DFT results

compound	system	functional	remark	result
amorphous InGaZnO4 with OH (rearranged, 5.2 HCl adsorbed per nm²)	simulation cell with a 1.16 nm² cross-section parallel to the surface	r2SCAN+rVV10	a rebuilt layer, which a real surface needn't reach; one patch of a glass that a learned potential made	broken back-bond count per simulation cell 6
amorphous In-Ga oxide (In:Ga = 1:2)	Ga atom (bonded to 4 O; to 5 O without the defect; 2.11 Å from the defect) at an O vacancy (charge +2; the missing O was bonded to 4 Ga; nearest metals Ga at 2.1 Å, Ga at 2.1 Å, Ga at 2.1 Å, Ga at 2.2 Å and Ga at 3.3 Å)	DFT (r2SCAN)	such values missed their lab check; a learned potential made the glass	C_Q(⁷¹Ga) 18.1 MHz; asymmetry ηQ of the quadrupole coupling tensor 0.73
clean (101) facet of anatase-phase TiO2	ordered monolayer of the alcohol C8H18O (R-OH → RO* + H*, R = octyl, H* on a surface anion), coverage 2.58 molecules nm⁻², 1 per surface cell	rev-vdW-DF2	protons moved, so the layer isn't quite the equation's product	gauche defect count of the molecular tails 0 per cell; ⟨N_bonds⟩ (molecule–surface) 1 per molecule; adsorbate–substrate bond distance r(O–Ti) 2.24 angstrom
bare Mo(110)	reaction Ru(EtCp)2 → Ru(EtCp)* + EtCp* (Ru(EtCp)2 = bis(ethylcyclopentadienyl)ruthenium) at a full inhibitor layer of aniline (bound by aniline → C6H6N* + ½ H2; 2.6 per nm²), 1.54 nm² cell, gas at 10 Pa	transition-state theory on optB88-vdW//r2SCAN+rVV10	not checked against measurements; from a constrained structure, not a true saddle; its electronic state is in doubt; with estimated vibrations	log10(k/s⁻¹) from the adsorbed state at 250 °C -48.3
substitution step from [Sb(OH)4]⁻ to [SbF(OH)3]⁻ in water (HF consumed, H2O released)	-	PBE0-D3(BJ)/SMD//B3LYP-D4 with 12 explicit outer waters	not checked against measurements, and ωB97M-V/SMD's mean absolute error on binding constants is 1.8 log units	base-10 logarithm of the equilibrium constant at 25 °C 8.3
Si-I	substitutional Te atom complexed with a Si vacancy (TeSi–VSi), charge -1, spin 1/2, about Cs symmetry, nucleus: Si with 4 Si at 2.36 Å, 4.01 Å from the atom with the most spin, mean of 2 alike	hybrid DFT (HSE06)	-	N↑ − N↓ in the atom's Voronoi cell 0.018 electrons; site-projected net spin of s character (PAW sphere) 0.002 electrons; local p-channel spin population (PAW-sphere projection) 0.006 electrons
aqueous cleavage of the Si-O bond of Si(OH)2-O in the ring Si(OH)2O(Si(OH)2O)3 (a cluster model of SiO2) by water	microsolvated by 3 additional waters, in pure water, associative channel	ωB97M-V/SMD//B3LYP-D4	this method missed its lab check; the change with temperature is unreliable	Gibbs free energy barrier at 80 °C (largest rise from the reactants or any preceding minimum) 84.9 kJ mol⁻¹; log10 k (Eyring, per bond, k in s⁻¹, 80 °C, pure water) 0.3; Gibbs free energy barrier at 160 °C (largest rise from the reactants or any preceding minimum) 100.9 kJ mol⁻¹; log10 k (Eyring, per bond, k in s⁻¹, 160 °C, pure water) 0.8
reaction MoCl4I(g) + e⁻ → MoCl3I⁺(g) + Cl(g) + 2e⁻	-	PBE0-D3(BJ)//ωB97X-D3(BJ)	not checked against measurements	thermochemical threshold Eth(0 K) 10.41 eV